PBEsol ΔSCF on r2SCAN geometries gives an added Nb atom (bonded to 6 O at 1.80 to 2.21 Å; 2.9 Å into the monoclinic HfO2(010) from the electrode's outer plane) at Nb on Hf's site (2.9 Å into the monoclinic HfO2(010) from the electrode's outer plane) in a stack of TiN(001)/monoclinic HfO₂(010)/TiN(001) capacitor with excess oxygen (3.7 atoms/nm²) (remark: atoms' shifts narrowly missed their lab check; one small model of the interface; a final state screened by an electron from the metal, up to 1 eV under the poorly screened one; the oxide's binding energies are probably too high) a ΔEB(Nb 3d) relative to NbF₅ vapor (solid referred to the Fermi level, vapor to the vacuum level) of -10.95 eV.